When RuBC (Pmm2) (1 + 1 superlattice) is calculated with DFT (r2SCAN), the density of states within about 0.4 eV of the Fermi level is 0.642 states/eV per atom.
We ran hybrid DFT (HSE06) on ZrCuSiP (P4/nmm) and found that its density of states within about 0.4 eV of the Fermi level is 0.131 states/eV per atom.
We ran DFT (r2SCAN) on YZrNi<sub>2</sub>Al (Imm2) and found that its density of states within about 0.4 eV of the Fermi level is 0.859 states/eV per atom.
When ordered ZrSi<sub>0.5</sub>Ge<sub>0.5</sub> (Pmc2<sub>1</sub>) (1/1 superlattice) is calculated with DFT (PBEsol), the density of states within about 0.4 eV of the Fermi level is 0.303 states/eV per atom.
We ran optB88-vdW on La2Y2GePTe2 (Cmmm) (3 + 3 superlattice) and found that its density of states within about 0.4 eV of the Fermi level is 0.323 states/eV per atom.
We ran BEEF-vdW on LaPdGaN (P4/nmm) and found that its density of states within about 0.4 eV of the Fermi level is 0.356 states/eV per atom.
When ordered NbAl<sub>0.5</sub>Ga<sub>0.5</sub> (I-4m2) (1/1 superlattice) is calculated with DFT (PBEsol), the density of states within about 0.4 eV of the Fermi level is 0.349 states/eV per atom.
When Zr<sub>3</sub>In (Pm-3n) is calculated with v2-sregTM, the density of states within about 0.4 eV of the Fermi level is 1.157 states/eV per atom.
We ran DFT (r2SCAN) on rock-salt HgSe (Fm-3m) and found that its density of states within about 0.4 eV of the Fermi level is 0.445 states/eV per atom.
When NdGa2Sb (P4/mmm) is calculated with DFT (r2SCAN), the density of states within about 0.4 eV of the Fermi level is 1.008 states/eV per atom, the spin polarisation near the Fermi level is 57.52 % and the largest spin moment on one atom is 2.834 μB.
We ran SG4 on Cu<sub>2</sub>GeSTe<sub>2</sub> (Imm2) and found that its density of states within about 0.4 eV of the Fermi level is 0.320 states/eV per atom.
We ran SG4 on Ba4PbP (P4/mmm) and found that its density of states within about 0.4 eV of the Fermi level is 0.592 states/eV per atom.
When ordered V<sub>2</sub>Al<sub>0.5</sub>In<sub>0.5</sub>C (P-6m2) (1/1 superlattice) is calculated with DFT (PBEsol), the density of states within about 0.4 eV of the Fermi level is 0.604 states/eV per atom.
We ran HSEsol on SrIrO<sub>3</sub> (Cmcm) and found that its density of states within about 0.4 eV of the Fermi level is 0.127 states/eV per atom, its spin polarisation near the Fermi level is -91.67 % and its largest spin moment on one atom is 0.536 μB.
When Nb<sub>3</sub>TaTiMo<sub>2</sub> (R-3m) (2/2 superlattice) is calculated with DFT (r2SCAN), the density of states within about 0.4 eV of the Fermi level is 1.015 states/eV per atom.
We ran rev-vdW-DF2 on A15 V<sub>3</sub>Pd and found that its density of states within about 0.4 eV of the Fermi level is 1.374 states/eV per atom.
When HfZrW2Si2 (Fmm2) is calculated with DFT (PBEsol), the density of states within about 0.4 eV of the Fermi level is 0.670 states/eV per atom.
We ran DFT (PBEsol) on FeRuN<sub>4</sub> (P2/m) (1/1 superlattice) and found that its density of states within about 0.4 eV of the Fermi level is 0.649 states/eV per atom.
When bct tin (I4/mmm) is calculated with HSE12s, the density of states within about 0.4 eV of the Fermi level is 0.481 states/eV per atom.
When ordered Mg<sub>0.5</sub>Cd<sub>0.5</sub>Te<sub>0.5</sub>Se<sub>0.5</sub> (Cm) (4/4 superlattice) is calculated with hybrid DFT (HSE06), the density of states within about 0.4 eV of the Fermi level is 0.043 states/eV per atom.
We ran SCAN+rVV10 on orthorhombic SrCuO<sub>2</sub> and found that its density of states within about 0.4 eV of the Fermi level is 0.175 states/eV per atom.
We ran MS-PBEl on ordered Hf<sub>0.5</sub>Zr<sub>0.5</sub>Te<sub>0.5</sub>Se<sub>0.5</sub> (Pm) (1/1 superlattice) and found that its density of states within about 0.4 eV of the Fermi level is 0.385 states/eV per atom.
When NbMoW6 (Pmmm) (1 + 1 superlattice) is calculated with DFT (r2SCAN), the density of states within about 0.4 eV of the Fermi level is 0.417 states/eV per atom.
When Mn<sub>2</sub>Al<sub>4</sub>GaGe (P-6m2) (1/1 superlattice) is calculated with DFT-LDA, the density of states within about 0.4 eV of the Fermi level is 0.752 states/eV per atom, the spin polarisation near the Fermi level is -9.18 % and the largest spin moment on one atom is 0.260 μB.
When WV2Re2Al (Imm2) (1 + 1 superlattice) is calculated with DFT-LDA, the density of states within about 0.4 eV of the Fermi level is 0.665 states/eV per atom.
When ordered Zr<sub>2</sub>Se<sub>0.5</sub>S<sub>0.5</sub> (C2/m) is calculated with DFT (PBEsol), the density of states within about 0.4 eV of the Fermi level is 0.615 states/eV per atom.
When RhCo4 (I4/m) is calculated with DFT (r2SCAN), the density of states within about 0.4 eV of the Fermi level is 0.837 states/eV per atom, the spin polarisation near the Fermi level is -67.57 % and the largest spin moment on one atom is 1.941 μB.
When Rh3Co (Pm-3m) is calculated with DFT (r2SCAN), the density of states within about 0.4 eV of the Fermi level is 0.980 states/eV per atom, the spin polarisation near the Fermi level is -32.22 % and the largest spin moment on one atom is 2.318 μB.
When CoNiCu<sub>2</sub> (Imm2) is calculated with DFT-LDA, the density of states within about 0.4 eV of the Fermi level is 1.077 states/eV per atom, the spin polarisation near the Fermi level is -56.11 % and the largest spin moment on one atom is 1.408 μB.
We ran DFT (PBEsol) on ZrTaC<sub>2</sub> (R-3m) (1/1 superlattice) and found that its density of states within about 0.4 eV of the Fermi level is 0.275 states/eV per atom, its shear modulus (Hill average) is 208.4 GPa, its Young's modulus (Hill average) is 504.1 GPa, its Poisson's ratio (Hill average) is 0.209, its longitudinal speed of sound in a polycrystal is 7.358 km/s and its transverse speed of sound in a polycrystal is 4.461 km/s.
When A15 Mo3Ga (Pm-3n) is calculated with DFT (PBEsol) (remark: doubtful: the k-mesh, or the interpolation on it, may be too coarse), the density of states within about 0.4 eV of the Fermi level is 0.456 states/eV per atom.
When AgPtB (P-6m2) (2/2 superlattice) is calculated with DFT (PBEsol), the density of states within about 0.4 eV of the Fermi level is 0.305 states/eV per atom and the highest zone-centre vibration of the computed cell is 505.4 cm⁻¹.